Calculated properties

## CoPdAg2In in P3m1
PET-OMat-S (machine-learned potential) results
formation enthalpy: 0.14 eV per atom